DFT results

BF3 adsorbate on the Ti-terminated face of bare TiN(111), molecular adsorption, coverage 1.08 nm⁻² by rev-vdW-DF2 → closest bonding distance of adsorbate B to surface Ti 2.43 Å